First-principles data

ordered Cd0.5Zn0.5Te0.5Se0.5 in R3m / r2SCAN+rVV10 / B0 53 GPa
AlSbO4·H2O in P-1 / derived from the RPA on the volume (on r2SCAN's orbitals) / ρ_RPA 4.126 g/cm³
SnAsSe in C2/m, (100) surface / r2SCAN+rVV10 / surface energy 0.20 J/m^2
γ-B, (011) slab / r²SCAN / surface energy 2.59 J/m^2
Au2SiSe3 in P2_1/c / TASK / computed energy difference ΔEg between the smallest direct and fundamental band gaps in TASK 0.15 eV
half-Heusler ZnLiAs in F-43m / r²SCAN / calculated density 4.75 g/cm³ / energy relative to competing phases -123 meV atom⁻¹ / E_coh 2.60 eV atom⁻¹; vs measured: density 4.58 g/cm³ (zincblende)
RuYCaSrO6 in P2_1 / r²SCAN / G 73 GPa / E-modulus 188 GPa
Mn3TeO6 in R-3 / HSE / computed lowest direct bandgap 2.69 eV / calculated density 5.33 g/cm³ / energy relative to competing phases 15 meV atom⁻¹; vs measured: density 5.19 g/cm³ (Mg3TeO6 type, pycnometry)
BiSb2Te4 in R-3m / r2SCAN+rVV10 / E_f -0.10 eV atom⁻¹
t-Na3PS4 / derived from diffusion Monte Carlo on cohesion (with LDA's fixed nodes) and from the RPA on formation and cohesion (on r2SCAN's orbitals) / RPA underestimate of E_coh 0.08 eV atom⁻¹
VNb3O8 in Cm / r²SCAN / calculated density 4.74 g/cm³ / E_coh 6.65 eV atom⁻¹
NbTe3 in Cmcm, (010) slab / r2SCAN+rVV10 / E_vac − EF 5.01 eV
InBiS2 in Cmcm / r²SCAN / average volume per atom 26.0 Å³/atom
In3Zr3Hf2 in P6_3/mcm, spin polarization neglected / r²SCAN / G 49.8 GPa / E-modulus 129 GPa
FeSc6As2 in P-62m / GGA-PBEsol / G 51 GPa / E-modulus 129 GPa
AlHo3C3 in Pnma, (201) slab / r²SCAN / surface energy 1.44 J/m^2